Computed values

TaTi3CN3 [P4/mmm, no. 123] | GFN1-xTB (tight binding) (remark: without LO-TO splitting) | ω_max(Γ): 789 1/cm
CoRuZrSc [P4mm, no. 99], ε_biax = +2.4% in the (100) plane, all other strains zero | r2SCAN (remark: without LO-TO splitting) | ω_max(Γ): 286 1/cm
Ba2SrAl2As4 [C2/m] | r2SCAN (remark: without LO-TO splitting) | ω_max(Γ): 374 1/cm
PtZrHfS6 [P3m1, no. 156] | r2SCAN+D3(BJ) (remark: without LO-TO splitting) | ω_max(Γ): 360 1/cm
HfScC2 [P6_3/mmc, no. 194] | PBEsol (remark: without LO-TO splitting) | ω_max(Γ): 586 1/cm
KRbSe [F-43m, no. 216] | r2SCAN (remark: without LO-TO splitting) | ω_max(Γ): 111 1/cm
RbK3Zn2Se4 [Cm] | r2SCAN (remark: without LO-TO splitting) | ω_max(Γ): 221 1/cm
CoK2F2Br2 [C2/m, no. 12] | HISS (remark: without LO-TO splitting) | ω_max(Γ): 480 1/cm
SnSi3 [P-3m1] | r2SCAN (remark: without LO-TO splitting) | ω_max(Γ): 483 1/cm
Cu2MgB2 [I4/mmm, no. 139] | PBEsol (remark: without LO-TO splitting) | ω_max(Γ): 875 1/cm
SnAgBaNaS4 [I-4, no. 82], at a pressure of 3 GPa | PBEsol (remark: without LO-TO splitting) | ω_max(Γ): 359 1/cm
Sc3As2S [Immm], -3% biaxial strain in the (100) plane | PET-MAD-S 1.6 (machine-learned potential) (remark: without LO-TO splitting) | ω_max(Γ): 313 1/cm